compound; method; remark; defect segregation energy with respect to bulk CoSi₂ (negative = bound) [eV]
diffusion of the interstitial H along the Σ11 (113)[1-10] symmetric tilt grain boundary in fluorite CoSi2; RPBE; not checked against measurements; -0.49